DFT results

We ran r2SCAN with HSE06 band edges on a N-on-O substitution in Mg₂HfO₄ [C2/m] (crystallographic site 4i, (x, y, z) = (0.45, 0, 0.21)) and found that its N_unpaired (q = +1) is 2, its N_unpaired (q = 0) is 1 and its N_unpaired (q = -1) is 0.00.